Calculated properties

Q: What does PBEsol give for rhombohedral Sn₂Ge₃S₂Se₃ in R3m (remark: doubtful: it relaxed to a cell whose proportions differ from the given one's by over 8%)?
A: The elastic tensor component C11 is 104.9 GPa, the elastic tensor component C12 is 24.29 GPa, the elastic tensor component C13 is 32.94 GPa, the elastic tensor component C33 is 56.73 GPa and the elastic tensor component C44 is -27.45 GPa.

Q: What does PBEsol give for tetragonal LiKO in P4/nmm (remark: doubtful: two programs disagree under PBEsol)?
A: The elastic tensor component C11 is 94.48 GPa and the elastic tensor component C12 is 26.74 GPa.